Calculated properties

NbInO4 in No. 30, Si substitutional on In (SiIn), sublattice concentration 1/4 | DFT (PBEsol) | total magnetic moment per cell: 1 μB | maximum spin magnetic moment on a single atom: 0.183 μB
NiPt2Ti3Ge3 (11-20) in No. 156, film thickness 6.2 Å | r2SCAN meta-GGA | WF: 4.3 eV
Ni3Ti3GeSi2, slab cut parallel to the (10-10) plane, film thickness ~10 Å, plane indexed on the ordered lattice, Pb replacing the outermost Si atoms | HSE06 hybrid DFT | density of states within about 0.2 eV of the Fermi energy: 0.458 states/eV per atom
ordered CuIn0.5Al0.5O2 in No. 51 | HSE06 hybrid DFT | theoretical maximum gap around the Fermi energy: 2.372 eV | theoretical energy of the lowest unoccupied state relative to the highest occupied state: 2.372 eV
BaSi2 in No. 191, Au substitutional on Si (AuSi), sublattice concentration 1/24 | r²SCAN-L (remark: doubtful: it includes the strain energy of another functional's geometry) | ΔE_sub: -1.5 eV
SrHF (101) in No. 129, film thickness 13.3 Å | PBEsol+D3 (remark: doubtful: it includes the strain energy of another functional's geometry) | specific surface energy: 0.5 J/m^2
Al3CuTi2 in No. 166, neutral Ti-on-Cu antisite defect (TiCu), periodic cell with 48 atoms | r2SCAN meta-GGA | density of states within about 0.4 eV of the Fermi energy: 0.808 states/eV per atom
Zn2Ca2Sr in No. 139 | PET-OMAD-S (machine-learned potential) | V/N: 30 Å³/atom